First-principles data

Q: What does PBEsol, with the gap widened to HSE06's give for In2Al3Sb5 [C2] (carriers: electrons)?
A: The high-frequency dielectric constant with the band gap corrected to the HSE06 value is 11.0 and the static dielectric constant with the band gap corrected to the HSE06 value is 12.7.

Task: estimate the PBEsol, with the gap widened to HSE06's result for CaGeO3 perovskite [Pnma, #62] (carriers: electrons).
Answer: high-frequency dielectric constant with the band gap corrected to the HSE06 value 4.1 and static dielectric constant with the band gap corrected to the HSE06 value 21.6

Task: estimate the PBEsol, with the gap widened to HSE06's result for cubic CaPo [Fm-3m, #225] (carriers: electrons).
Answer: high-frequency dielectric constant with the band gap corrected to the HSE06 value 7.0 and static dielectric constant with the band gap corrected to the HSE06 value 13.3

Q: What does PBEsol, with the gap widened to HSE06's give for Th3P4-type Ti3N4 [I-43d, #220] (carriers: holes)?
A: The high-frequency dielectric constant with the band gap corrected to the HSE06 value is 16.1 and the static dielectric constant with the band gap corrected to the HSE06 value is 70.4.